DFT results

[r2SCAN] Ba-Ag-Au-Al compound Ba2Ag2Au4Al [I4/mmm, No. 139]: partial DOS of Ba 5d states at EF per eV and Ba atom = 0.45, partial DOS of Ag 4d states at EF per eV and Ag atom = 0.035, partial DOS of Au 5d states at EF per eV and Au atom = 0.045, partial DOS of Al 3p states at EF per eV and Al atom = 0.44
[r2SCAN+U] Ce2PuO4Te [P4/mmm, No. 123]: number of 5f electrons per plutonium atom in filled states = 4.8, barycentre of the filled part of the Pu 5f band referenced to the Fermi energy = -2.57 eV, number of 2p electrons per oxygen atom in filled states = 4.7, barycentre of the filled part of the O 2p band referenced to the Fermi energy = -4.22 eV, number of 5s electrons per tellurium atom in filled states = 1.7, barycentre of the filled part of the Te 5s band referenced to the Fermi energy = -10.86 eV
[r2SCAN+rVV10] Tl5PS4F2 [Amm2, No. 38]: theoretical minimum vertical gap between the valence and conduction bands = 1.98 eV, theoretical fundamental gap including spin–orbit effects = 1.69 eV
[r2SCAN+rVV10] C6H18O6P3RuS6 [C2/c, No. 15]: μ_0M_s = 0.025 T
[r2SCAN+rVV10] Rb2Pu2ZrSe6 [C2/m]: absolute difference between majority- and minority-spin VBM energies = 1.28 eV, spin splitting between the conduction band edges = 0.47 eV
[r2SCAN] Sr-Ca-Ag-Au compound SrCaAgAu [Amm2, No. 38]: electronic density of states N(EF) with SO coupling = 0.61 per eV per atom
[r2SCAN+U] Zn2Fe7O12 [I41/amd]: magnetic moment per atom = 1.2 Bohr magnetons per atom
[r2SCAN] Sc-Ag-Ga compound Sc2AgGa9 [P4/mmm, No. 123]: interband contribution to ε2 at 3 eV = 13, interband contribution to ε2 at 5 eV = 6.2